Calculated properties

LiAgCl2 (I-42d); PBEsol; enthalpy of formation: -1.1 eV atom⁻¹
wurtzite aluminium phosphide (P63mc); PBEsol; mean atomic volume: 20 Å3/atom